Simulation summary

r²SCAN-D4//ωB97X-D3(BJ) predicts that the pre-reaction complex of the gas-phase protolysis ScBr3 + HI → ScBr2I + HBr (2S+1 = 1) (remark: not checked against measurements) has an enthalpy at 298 K relative to the separated reactants of -56.7 kJ/mol. RPBE//rev-vdW-DF2 gives the reaction TiCpCl* → Ti(Cp)* + Cl* on N/Ti-terminated TiN(100) an activation barrier from the adsorbed reactant of 1.13 eV. HSE06 predicts that F_i diffusion in 4H-SiC (P63mc) (path: the lowest for long-range travel within one plane, charge -1) (remark: a rival form or path lies close; not checked against measurements) has a lowest principal value of the saddle's elastic dipole less the ground state's orientation average (positive if it expands the crystal) of -2.7 eV, a middle principal value of the saddle's elastic dipole less the ground state's orientation average (positive if it expands the crystal) of -1.3 eV and a highest principal value of the saddle's elastic dipole less the ground state's orientation average (positive if it expands the crystal) of 25.4 eV. scalar-relativistic r²SCAN gives the O + Ru system (two neutral atoms in free space) (lowest-lying electronic state obtained) an energy of the next electron configuration found above the lowest (0.5 Å apart) of 0.69 eV, an energy of the next electron configuration found above the lowest (0.6 Å apart) of 0.05 eV, an energy of the next electron configuration found above the lowest (0.7 Å apart) of 0.45 eV, an energy of the next electron configuration found above the lowest (0.8 Å apart) of 0.69 eV, an energy of the next electron configuration found above the lowest (0.9 Å apart) of 0.90 eV and an energy of the next electron configuration found above the lowest (1 Å apart) of 0.96 eV. rev-vdW-DF2 on r²SCAN+rVV10 geometries gives lone niobium atom on a free-standing one-layer h-BN membrane with a 21.8° pentagon/heptagon tilt grain boundary of the B-B bonded type (remark: not checked against measurements; assumes that the spin changes freely) a barrier to pass through the sheet from where it lands (from above) of 2.20 eV and a barrier to pass through the sheet from where it lands (from below) of 2.37 eV. r2SCAN predicts that a free-standing 0.67 nm thick (010) film of NiSi (Pnma) (4 atomic layers, with 3.5 F atoms/nm² adsorbed in an ordered layer on the top face, 300 K, current along [100]) (remark: not checked against measurements) has a ballistic conductance per width (Fermi level shifted by -0.2 eV) of 3.46 G₀/nm, a ballistic conductance per width (Fermi level shifted by -0.1 eV) of 3.66 G₀/nm, a ballistic conductance per width (Fermi level shifted by +0.1 eV) of 5.06 G₀/nm and a ballistic conductance per width (Fermi level shifted by +0.2 eV) of 5.31 G₀/nm. LAK on r²SCAN geometries predicts that an O atom (bonded to 1 In, 1 Ga and 1 Zn; 2.72 Å from the defect) at an O vacancy holding one H (charge -1; as H on metal; the missing O was bonded to 1 Ga and 2 Zn; nearest metals Ga at 1.9 Å, Zn at 2.0 Å, Zn at 2.5 Å, Zn at 3.5 Å and Zn at 3.6 Å) in amorphous In-Ga-Zn-O (In:Ga:Zn = 1:1:4) (remark: such values missed their lab check; a learned potential made the glass; metals trap two of the electrons, and in HSE06 such forms are almost never as stable as charge +1; includes a lasting rearrangement of the glass) has a quadrupole coupling C_Q of ¹⁷O of 4.92 MHz. r²SCAN+rVV10 gives the reaction C2H5S* → C2H5* + S* at a full inhibitor layer of diethyl sulfide (bound by Et2S → C2H5S* + C2H5*; 2.6 per nm²) on clean (110) facet of Mo (supercell area of 1.54 nm²) (remark: other bonds change too; the reference surface relaxed to a lower form) a Bader charge of the reacting Mo atom at the transition state of 0.29 e, a Bader charge of the reacting C atom at the transition state of -0.20 e and a Bader charge of the reacting S atom at the transition state of -0.77 e. CCSD(T)//ωB97X-D3(BJ) gives the gas-phase ion-pair formation e⁻ + SnCp → Sn⁺ + Cp⁻ + e⁻ (remark: not checked against measurements) a thermochemical threshold energy at 0 K of 7.70 eV. HSE06 on r²SCAN geometries predicts that an O atom (neighbours Zn at 1.89 Å (which has 3 O), Zn at 1.96 Å (4 O), In at 2.08 Å (3 O); 4.04 Å from the defect) at an O vacancy (charge +1; the missing O was bonded to 2 In and 1 Zn; nearest metals In at 2.1 Å, Zn at 2.5 Å, In at 2.5 Å, Ga at 3.1 Å and Ga at 3.6 Å) in amorphous InGaZnO4 with a low mass density of 4.75 g cm⁻³ (remark: not checked against measurements; a learned potential made the glass; this form is never the stable one in HSE06) has an isotropic ¹⁷O hyperfine coupling of -54.7 MHz, a principal ¹⁷O hyperfine value (smallest in size) of -42.8 MHz, a principal ¹⁷O hyperfine value (middle in size) of -43.1 MHz and a principal ¹⁷O hyperfine value (largest in size) of -78.1 MHz. PBEsol on HSE06 geometries predicts that interstitial H next to interstitial O in diamond cubic Si (Fd-3m) (charge 0, spin 1/2, about Cs symmetry, nucleus: Si with 4 Si at 2.35 to 2.36 Å, 5.68 Å from the atom with the most spin, mean of 2 alike) (remark: this charge is never the stable one; probably depends on the cell's size; the isotropic part lacks core polarization) has an isotropic ²⁹Si hyperfine coupling a of -32.0 MHz and an axial ²⁹Si hyperfine coupling b (A∥ = a + 2b) of -1.07 MHz. binary-encounter-Bethe (BEB) theory on Hartree-Fock orbitals with an ωB97M-V threshold predicts that gaseous SnOI2 (name: diiodooxotin) (remark: not checked against measurements) has a total electron-impact ionization cross section at 10 eV of 0.144 Å², a total electron-impact ionization cross section at 12 eV of 0.962 Å², a total electron-impact ionization cross section at 15 eV of 3.48 Å², a total electron-impact ionization cross section at 20 eV of 7.15 Å², a total electron-impact ionization cross section at 30 eV of 11.4 Å² and a total electron-impact ionization cross section at 50 eV of 14.2 Å². HSE06 + Boltzmann transport with a constant relaxation time predicts that Hf3As2 (Pnma) (r2SCAN structure, axes b < c < a) (remark: the same calculation in r2SCAN missed its lab check on Hall coefficients for a constant mean free path) has an ordinary weak-field Hall coefficient at 295 K (negative if electron-like) (field along a) of -8.26 ×10⁻¹⁰ m³/C, an ordinary weak-field Hall coefficient at 295 K (negative if electron-like) (field along b) of -34.8 ×10⁻¹⁰ m³/C, an ordinary weak-field Hall coefficient at 295 K (negative if electron-like) (field along c) of -0.907 ×10⁻¹⁰ m³/C and an ordinary weak-field Hall coefficient at 295 K (negative if electron-like) (averaged over directions) of -14.7 ×10⁻¹⁰ m³/C. DD-r²SCAN predicts that a C-on-O substitution (C_O) in beta-Ga2O3 (O site type: 3 × Ga at mean 1.87 Å, spin polarization 1 μB at q = +1 and 0 μB at q = 0) (remark: one charge is never the lowest (negative U); the host also self-traps holes; such barriers missed their lab check, and real ones can be far lower) has a Marcus capture barrier (hole capture at charge 0) of 0.23 eV. r²SCAN-D4//ωB97X-D3(BJ) predicts that dissociative ionization of gaseous Pd(O2CH)2 by electron impact to give Pd(O2CH), rearranged O2CH⁺ and 2 outgoing electrons (remark: not checked against measurements) has a thermochemical threshold energy at 0 K of 11.27 eV. optB88-vdW//r²SCAN+rVV10 predicts that the reaction Ru(C6H6)(chd) → C12H13Ru* + H* (by C-H scission; Ru(C6H6)(chd) = (benzene)(1,3-cyclohexadiene)ruthenium) at a full inhibitor layer of butanethiol (bound by BuSH → C4H9S* + ½ H2; 5.7 per nm²) on clean (0001) facet of Ru (supercell area of 1.57 nm²) (remark: not checked against measurements; a surface atom is drawn up, over an unknown barrier; from a constrained structure, not a true saddle) has a transition-state energy (relative to the separated reactants) of 6.43 eV, an activation barrier (from the adsorbed state) of 7.12 eV and a shift of the transition-state energy by the inhibitor (inhibited less uninhibited surface, each at its best site) of 8.89 eV. PBE0-D3(BJ)//ωB97X-D3(BJ) gives the gas-phase dissociation Rh(NH2)(chd) → Rh(NH2) + chd (chd: 1,3-cyclohexadiene) (remark: not checked against measurements) a bond dissociation energy at 0 K of 2.96 eV. r²SCAN+rVV10 gives titanium-doped Hf0.5Zr0.5O2, monoclinic P21/c polymorph, 12.5% cation-site doping (fully relaxed, single Hf14Zr14Ti4O64 SQS) a mean static permittivity (at fixed strain) of 21.0, a lowest principal static permittivity (at fixed strain) of 16.3, a middle principal static permittivity (at fixed strain) of 22.4 and a highest principal static permittivity (at fixed strain) of 24.3. HSE06 on r²SCAN geometries (VASP) predicts that Bi on Ge's site at the intrinsic stacking fault on (111) in Ge (Fd-3m) (charge 0, with its carrier, as in a heavily doped crystal) (remark: not checked against measurements; the cell has little or no gap) has a segregation energy (on the site nearest the fault plane, negative if bound) of -0.106 eV. RPBE on rescaled rev-vdW-DF2 geometries predicts that the Si-terminated NiSi2(111) slab with one Mg atom substituted for Si in its uppermost atomic plane (remark: the same calculation in rev-vdW-DF2 missed its lab check on pure metals) has a substitution energy (Mg taken from solid Mg, Si returned to solid Si) of -0.32 eV and a segregation energy (from the like site 4.6 Å deep, negative if this site is favored) of -0.07 eV. scalar-relativistic CCSD(T) gives an isolated pair of neutral Ge and Zr atoms (lowest electronic state found, head-on collision, by centre-of-mass energy) (remark: not checked against measurements) a distance of closest approach (at 3000 eV) of 0.4356 Å. RPBE gives substitutional Cl (Cl_Si) in the off-centre configuration in orthorhombic HfSi (Pnma) (remark: not checked against measurements) a formation energy relative to that of Cl's most stable site (extreme Hf-rich limit, where a native defect costs no energy) of 0.00 eV, a formation energy relative to that of Cl's most stable site (extreme Si-rich limit, where a native defect costs no energy) of 1.46 eV and a formation energy relative to that of Cl's most stable site (chemical potentials midway between their two extremes) of 0.00 eV. HSE06 on r²SCAN geometries gives an O atom (bonded to 2 Ga and 1 Zn at 1.78 to 1.98 Å) in amorphous In-Ga-Zn-O (In:Ga:Zn = 2:2:1) (defect-free quenched configuration #5) (remark: such values missed their lab check; a learned potential made the glass) a quadrupole coupling C_Q of ¹⁷O of -4.39 MHz. optB88-vdW//r²SCAN+rVV10 predicts that the reaction Hf(NMe2)4 → C8H23HfN4* + H* (by C-H scission; Hf(NMe2)4 = tetrakis(dimethylamido)hafnium) at a full inhibitor layer of benzenethiol (bound by PhSH → C6H5* + S* + ½ H2; 2.0 per nm²) on bare W(110) (1.48 nm² cell) (remark: not checked against measurements; an unconfirmed saddle) has a transition-state energy (relative to the separated reactants) of -0.43 eV, an activation barrier (from the adsorbed state) of 0.69 eV and a shift of the transition-state energy by the inhibitor (inhibited less uninhibited surface, each at its best site) of 2.50 eV.